Simulation summary

WC gives antiperovskite Y3SnC a computed band-gap energy of 0.00 eV. rVV10 gives Sr2GeI6 (R-3m, no. 166) an electron band mass of 0.38 mₑ. PBEsol gives MoPt4 (I4/m, no. 87) a density of states within about 0.2 eV of the Fermi energy of 0.905 states/eV per atom, a polycrystalline shear modulus in the Voigt-Reuss-Hill approximation of 127.7 GPa, a modulus of elasticity (Hill average) of 335.2 GPa, a stiffness matrix element C11 of 447.9 GPa, a stiffness matrix element C12 of 209.9 GPa and a stiffness matrix element C13 of 234.0 GPa. HSE06 gives Mg2Zn3Se5 (R3m) a computed lowest direct bandgap of 2.645 eV.